Computed values

Sr₂Ge(001)/SrO(100) interface by r2SCAN+rVV10 with HSE06 band edges => ΔEv (Sr₂Ge relative to SrO) 3.61 eV, ΔEc (Sr₂Ge relative to SrO) -0.383 eV